First-principles data

Q: What does DFT (r2SCAN) give for huntite-type YFe3(BO3)4 (R32)?
A: The largest atomic moment is 3.95 μB, the magnetisation is 0.00 T and the lead of parallel spins over the best other order is -38 meV per magnetic atom.

Q: What does DFT (r2SCAN) give for U2SiN4 (I4/mmm)?
A: The largest atomic moment is 1.53 μB and the size of the spin polarisation at Fermi level is 79 %.